Calculated properties

With DFT (PBEsol), we obtain for TaV2MoS6 [R3, #146] (remark: doubtful) an electronic DOS in a window of about ±0.2 eV centered on the Fermi energy of 0.620 states/eV per atom, a degree of spin polarisation around E_F of 15.10 % and a max. atomic spin moment m_s of 1.523 Bohr magnetons.
With DFT (PBE), we obtain for hexagonal tungsten mononitride [P-6m2, #187] ((0001) in-plane biaxial strain of +3%) (remark: doubtful: the k-mesh, or the interpolation on it, may be too coarse) an electronic DOS in a window of about ±0.2 eV centered on the Fermi energy of 0.526 states/eV per atom.
With DFT (PBE), we obtain for In2P3 [C2/m] (on the lattice of Au2P3) an electronic DOS in a window of about ±0.2 eV centered on the Fermi energy of 0.391 states/eV per atom.
With revPBE, we obtain for TaNb2C3 [P-3m1, #164] an electronic DOS in a window of about ±0.2 eV centered on the Fermi energy of 0.343 states/eV per atom.
With DFT (PBE), we obtain for TaAg3 [Pm-3m, #221] an electronic DOS in a window of about ±0.2 eV centered on the Fermi energy of 1.820 states/eV per atom, an average Fermi velocity of 2.157 10⁵ m/s, an elastic stiffness c11 of 120.7 GPa, an elastic stiffness c12 of 124.5 GPa and an elastic stiffness c44 of 46.55 GPa.
With rev-vdW-DF2, we obtain for MoReS4 [P-6m2, #187] (using the MoReSe4 cell parameters) an electronic DOS in a window of about ±0.2 eV centered on the Fermi energy of 0.475 states/eV per atom.
With DFT-LDA, we obtain for Fe4Co [Fmmm, #69] an electronic DOS in a window of about ±0.2 eV centered on the Fermi energy of 1.101 states/eV per atom, a degree of spin polarisation around E_F of 3.04 % and a max. atomic spin moment m_s of 2.338 Bohr magnetons.
Calculations on W2MoPd3Si3 [I4mm, #107] with optB88-vdW yield an electronic DOS in a window of about ±0.2 eV centered on the Fermi energy of 0.864 states/eV per atom.
Calculations on bcc tin [Im-3m, #229] with DFT (PBEsol) yield an electronic DOS in a window of about ±0.2 eV centered on the Fermi energy of 0.581 states/eV per atom, an average Fermi velocity of 14.70 10⁵ m/s, an elastic stiffness c11 of 44.67 GPa, an elastic stiffness c12 of 59.08 GPa and an elastic stiffness c44 of 21.65 GPa.
Calculations on NbTiV2Si4 [Pmmm, #47] ((010) in-plane biaxial strain of -2%) with DFT (PBEsol) yield an electronic DOS in a window of about ±0.2 eV centered on the Fermi energy of 0.602 states/eV per atom and an average in-plane normal stress (+ tensile, − compressive) of -7.732 GPa.
With TPSS, we obtain for TaNbRu6 [P4/mmm, #123] (under +1.2% shear between [001] and [110]) an electronic DOS in a window of about ±0.2 eV centered on the Fermi energy of 1.148 states/eV per atom.
With LDA (VWN), we obtain for Si2CGe [P-4m2, #115] ((001) in-plane biaxial strain of -1%) an electronic DOS in a window of about ±0.2 eV centered on the Fermi energy of 0.228 states/eV per atom.
With PBE+D3, we obtain for AgGaSeTe [P3m1, #156] (-2.4% [0001] uniaxial strain, lateral dimensions fixed) an electronic DOS in a window of about ±0.2 eV centered on the Fermi energy of 0.346 states/eV per atom and an average Fermi velocity of 6.470 10⁵ m/s.
With rev-vdW-DF2, we obtain for Ru3HgC [Pm-3m, #221] (under uniaxial strain of -1% in the [110] direction) an electronic DOS in a window of about ±0.2 eV centered on the Fermi energy of 1.353 states/eV per atom.
With DFT (PBEsol), we obtain for CuCo7 [P4/mmm, #123] ((001) in-plane biaxial strain of -1%) an electronic DOS in a window of about ±0.2 eV centered on the Fermi energy of 1.131 states/eV per atom, a degree of spin polarisation around E_F of -72.23 % and a max. atomic spin moment m_s of 1.640 Bohr magnetons.
Calculations on PdPtSbBi [P3m1, #156] with DFT (PBEsol) yield an electronic DOS in a window of about ±0.2 eV centered on the Fermi energy of 0.530 states/eV per atom and an average Fermi velocity of 7.233 10⁵ m/s.
Calculations on tantalum phosphide [P-6m2, #187] (using the MoP cell parameters) with r2SCAN meta-GGA yield an electronic DOS in a window of about ±0.2 eV centered on the Fermi energy of 0.148 states/eV per atom.
Calculations on TaWZr2Si4 [Pmmm, #47] (pressurized to 2.5 GPa) with DFT (PBEsol) yield an electronic DOS in a window of about ±0.2 eV centered on the Fermi energy of 0.571 states/eV per atom.
With DFT (PBE), we obtain for MnAgAl4 [I4/mmm, #139] an electronic DOS in a window of about ±0.2 eV centered on the Fermi energy of 0.393 states/eV per atom and a max. atomic spin moment m_s of 1.433 Bohr magnetons.
With PW91, we obtain for Pt2GeSi [Pmc21, #26] ((001) biaxial strain, ε_∥ = +2%, ε_⊥ = 0) an electronic DOS in a window of about ±0.2 eV centered on the Fermi energy of 0.256 states/eV per atom.
Calculations on copper aluminum oxide [P4mm, #99] with AM05 yield an electronic DOS in a window of about ±0.2 eV centered on the Fermi energy of 0.273 states/eV per atom and an average Fermi velocity of 1.850 10⁵ m/s.
With DFT (PBEsol), we obtain for IrCuAl3 [P3m1, #156] an electronic DOS in a window of about ±0.2 eV centered on the Fermi energy of 0.204 states/eV per atom.
Calculations on platinum digermanide [P6/mmm, #191] with DFT (PBE) yield an electronic DOS in a window of about ±0.2 eV centered on the Fermi energy of 0.732 states/eV per atom, an average Fermi velocity of 5.655 10⁵ m/s and a total energy with respect to the Pnnm structure of 582.4 meV atom⁻¹.
With r2SCAN meta-GGA, we obtain for Ta5NbC3 [Cm, #8] ((100) in-plane biaxial strain of -1%) an electronic DOS in a window of about ±0.2 eV centered on the Fermi energy of 0.228 states/eV per atom, a strain energy of 4.460 meV atom⁻¹ and an average in-plane normal stress (+ tensile, − compressive) of -5.363 GPa.
Calculations on Ga4Sn3Pb [I-42m, #121] (pressurized to 1.5 GPa) with DFT (PBEsol) yield an electronic DOS in a window of about ±0.2 eV centered on the Fermi energy of 0.479 states/eV per atom.
With DFT-LDA, we obtain for SnSiGe2 [R3m] (+1.2% uniaxial strain along [0001]) an electronic DOS in a window of about ±0.2 eV centered on the Fermi energy of 0.074 states/eV per atom.
With rev-vdW-DF2, we obtain for Mo6GaBi [Pm-3, #200] an electronic DOS in a window of about ±0.2 eV centered on the Fermi energy of 0.538 states/eV per atom.
With optB88-vdW, we obtain for B27 titanium monosilicide (pressurized to 10 GPa) an electronic DOS in a window of about ±0.2 eV centered on the Fermi energy of 0.290 states/eV per atom.
Calculations on CoCuAl2 [Cmme, #67] ((001) in-plane biaxial strain of +3%) with r2SCAN meta-GGA yield an electronic DOS in a window of about ±0.2 eV centered on the Fermi energy of 0.125 states/eV per atom.
With LDA+SOC, we obtain for NaZn2 [Fd-3m, #227] (pressurized to 2.5 GPa) (remark: doubtful) an electronic DOS in a window of about ±0.2 eV centered on the Fermi energy of 0.298 states/eV per atom.
Calculations on A15 V3Pb [Pm-3n, #223] (under uniaxial strain of -0.8% in the [111] direction) with DFT-LDA yield an electronic DOS in a window of about ±0.2 eV centered on the Fermi energy of 1.322 states/eV per atom, a strain energy of 0.116 meV atom⁻¹ and a uniaxial tensile stress (negative in compression) of -0.471 GPa.
With DFT (PBEsol), we obtain for α-zirconium an electronic DOS in a window of about ±0.2 eV centered on the Fermi energy of 1.022 states/eV per atom and an average Fermi velocity of 3.338 10⁵ m/s.